First-principles data

At the PBEsol level, the In solute atom at the (111) surface of Cu (space group Fm-3m) (unreconstructed, with the B step (close-packed, with a triangular microfacet), on the vicinal (332) surface with terraces 11.7 Å wide, one In per 7.6 Å of step, with In in place of a top-layer Cu atom at the step's foot) (remark: converged only to about 0.04 eV) shows a work-function shift Δφ with respect to the clean surface of 0.08 eV.

According to HSE06, an N vacancy in the near-interface region of Si₃N₄ on polar-face Al₀.₂₅Ga₀.₇₅N (4.0 Å into the amorphous Si3N4 from interface 2, the N face, (000-1), of Al0.25Ga0.75N against Si3N4, at a site bonded to 3 Si) (remark: one site in one model; one charge is only metastable; this method missed its lab check) has a trap energy ET − EV for the +1/0 transition, with respect to the Al₀.₂₅Ga₀.₇₅N valence band of 3.93 eV, a thermodynamic transition level (+1/0), energy below the conduction band edge of Al₀.₂₅Ga₀.₇₅N of -0.20 eV, an E(+1/0) − EV, with EV of amorphous Si₃N₄ of 3.28 eV and an EC − Et (+1/0, a-Si₃N₄) of 1.17 eV.

According to r2SCAN, an O atom (bonded to 1 In, 2 Ga and 1 Zn; 3.80 Å from the defect) at an O vacancy (charge 0; the missing O was bonded to 3 In; nearest metals In at 1.7 Å, In at 2.1 Å, In at 2.4 Å, Ga at 2.9 Å and Ga at 3.5 Å) in non-crystalline InGaZnO₄ formed by cooling at 3 kelvin per picosecond (remark: not checked against measurements; a learned potential made the glass; with the core hole its sign may differ) has an O 1s XPS binding energy shift (initial-state approximation) referenced to the mean of all O sites in the defect-free film of 0.60 eV and an initial-state O 1s core-level shift (CLS) from the same atom's binding energy in the pristine structure of 0.13 eV.

At the HSE06 level, Li in an interstitial position in ZB InP (remark: a lower state may be missing; this method missed its lab check) shows a most positive stable charge state of 1 e and a lowest thermodynamically stable charge state of 0.00 e.